First-principles data

crystal  symmetry  system  functional  mass that the first step takes up as O2 [%]
ScZr<sub>2</sub>In  #139  species: O2, start: crystal  r²SCAN  1.6